Compound & Symmetry & Theory & Result \\
\hline
Na₃Ce₂AgSe₆ & C2/m, No. 12 & r2SCAN+rVV10 & band centre from the valence band top (filled shells, Se 4p) -1.75 eV \\
AgBiMnCl₆ & P3̄1c, No. 163 & r2SCAN+U+rVV10 & volume 25 Å³ per atom \\